Simulation summary

1. Co substituting for Si at the coincidence interface of B20 CoSi(001) with N-terminated TiN(111), one antisite atom per 1.15 nm², 6:15 coincidence of surface cells, 0° rotation, TiN strained by 1.5% and -2.4%: RPBE (remark: the same calculation in r2SCAN missed its lab check; an idealized interface, with no sites tried inside the TiN; the host has moments that may be an artifact; the interface was relaxed in a higher electronic state) Rice–Wang ΔW_sep per antisite atom, antisite on the TiN fracture surface (negative = embrittling) 1.02 eV
2. Si substituting for Mo at the coincidence interface of tetragonal MoSi2(110) with Ta-terminated WC-type TaN(0001), one antisite atom per 0.71 nm², 4:9 coincidence of surface cells, 0.1° rotation, TaN strained by 2.8% and 2.5%: PBEsol (remark: the same calculation in r2SCAN missed its lab check; an idealized interface, with no sites tried inside the TaN; the conductor would break within itself first) Rice–Wang ΔW_sep per antisite atom, antisite on the MoSi2 fracture surface (negative = embrittling) -0.51 eV
3. Al_Ru substitutional defect at the coincidence-site interface of RuAl(110) and cubic (3C) SiC(111) with Si termination, one antisite atom per 1.64 nm², 13:20 coincidence of surface cells, 16.1° rotation, SiC strained by 0.8% and -1.3%: r2SCAN (remark: this method missed its lab check; an idealized interface, with no sites tried inside the SiC; the host has moments that may be an artifact; includes a transfer of charge that parted faces wouldn't have) Rice–Wang ΔW_sep per antisite atom, antisite on the SiC fracture surface (negative = embrittling) 0.59 eV, change in work of separation normalized by interface area, antisite atom on the SiC fracture surface 0.06 J m⁻²
4. Mo substituting for Si at the coincidence interface of tetragonal MoSi2(110) with TiN(001), one antisite atom per 1.06 nm², matched at 6:12 surface cells, rotated by 1.7°, TiN strained by 2.7% and -3.8%: PBEsol (remark: the same calculation in r2SCAN missed its lab check; an idealized interface, with no sites tried inside the TiN) Rice–Wang ΔW_sep per antisite atom, antisite on the MoSi2 fracture surface (negative = embrittling) 1.18 eV